DFT results

According to rev-vdW-DF2, MoO2I2(ads) → MoO2I(ads) + I(ads) on Mo(321) at a CO precoverage of 7.2 nm⁻² (1.11 nm² of surface per periodic cell) (remark: the saddle has no imaginary mode on a rigid slab; the surface itself rearranges; the layer rearranges into a higher form than its reference, and a lower one may exist) has a Mo–I distance in the transition state, breaking bond of 3.48 Å, a net adsorbate charge at the transition state from Bader analysis of -1.83 e and a ZPE correction to the forward barrier of -0.01 eV.